Q: What does DFT-r2SCAN give for IrAu₂Zn₅ in No. 69?
A: The density of states N(E) averaged over approximately EF ± 0.4 eV is 0.259 states/eV per atom.

Q: What does HISS give for Sn₃Si₄C₃ in No. 8?
A: The density of states N(E) averaged over approximately EF ± 0.4 eV is 0.130 states/eV per atom.

Q: What does r²SCAN+rVV10 give for Ta₂AlC MAX phase in No. 194?
A: The density of states N(E) averaged over approximately EF ± 0.4 eV is 0.288 states/eV per atom.

Task: estimate the mBEEF result for ditantalum nitride (Ta₂N) in No. 162.
Answer: density of states N(E) averaged over approximately EF ± 0.4 eV 0.362 states/eV per atom

Q: What does DFT-r2SCAN give for Fe-site Cu (Cu(Fe)) in Mn₂FeNi in No. 123 (1 in 8) (remark: doubtful)?
A: The density of states N(E) averaged over approximately EF ± 0.4 eV is 0.498 states/eV per atom, the spin polarization near the Fermi level is 52.02 %, the total magnetization of the cell is 65.31 μ_B and the maximum local spin moment is 3.623 μ_B.

Task: estimate the GAM result for a neutral Si monovacancy (V(Si)) (next to 5 Si, 3 Ti and 2 W) in Ti₃WSi₈ in No. 21 (24-atom cell).
Answer: density of states N(E) averaged over approximately EF ± 0.4 eV 0.415 states/eV per atom

Q: What does TM give for a neutral N monovacancy (V(N)) in LaRuNAs in No. 129 (32-atom cell)?
A: The density of states N(E) averaged over approximately EF ± 0.4 eV is 0.466 states/eV per atom.

Q: What does DFT-PBEsol give for Sb substituting for Te (3-fold site) in LaMnOTe2 in C2/m (1 in 12) (remark: not the ground state)?
A: The density of states N(E) averaged over approximately EF ± 0.4 eV is 0.423 states/eV per atom, the total magnetization of the cell is 22.86 μ_B and the maximum local spin moment is 3.733 μ_B.

Q: What does vdW-DF-C09 give for a neutral C interstitial defect (Cᵢ) in BaAu₃Si in No. 107 (25-atom cell)?
A: The density of states N(E) averaged over approximately EF ± 0.4 eV is 0.396 states/eV per atom.

Q: What does optB88-vdW give for In-site Zn (Zn(In)) (site 2 of 5) in Sr₂MgIn₇ in No. 115 (1 in 28)?
A: The density of states N(E) averaged over approximately EF ± 0.4 eV is 0.297 states/eV per atom.

Q: What does r²SCAN+rVV10 give for Cu-site Zn (Zn(Cu)) (next to 3 Au, 5 In and 6 Ni) in Ni₅AuCu₂In₄ in No. 156 (1 in 6)?
A: The density of states N(E) averaged over approximately EF ± 0.4 eV is 0.493 states/eV per atom.

Q: What does DFT-PBEsol give for Pd substituting for Ni in NiCo2Ge2 in P-6m2 (1 in 6) (remark: not the ground state)?
A: The density of states N(E) averaged over approximately EF ± 0.4 eV is 0.852 states/eV per atom, the spin polarization near the Fermi level is -41.15 %, the total magnetization of the cell is 9.77 μ_B and the maximum local spin moment is 0.852 μ_B.

Q: What does DFT-r2SCAN give for a neutral Al monovacancy (V(Al)) in ZrGaAl₂ in No. 123 (32-atom cell)?
A: The density of states N(E) averaged over approximately EF ± 0.4 eV is 0.365 states/eV per atom.

Task: estimate the HISS result for Ca₃Au₈Si₃ in No. 2.
Answer: density of states N(E) averaged over approximately EF ± 0.4 eV 0.290 states/eV per atom

Task: estimate the r²SCAN+D3(BJ)-ATM result for Zr-site Hf (Hf(Zr)) (next to 10 Ge) in Zr₄GaGe₇ in No. 5 (1 in 16).
Answer: density of states N(E) averaged over approximately EF ± 0.4 eV 0.221 states/eV per atom

Task: estimate the DFT (LDA) result for GaB4P5 in R3m (remark: doubtful: the average over energy may be far from the value at the Fermi level itself, and can even change the other way).
Answer: density of states N(E) averaged over approximately EF ± 0.4 eV 0.088 states/eV per atom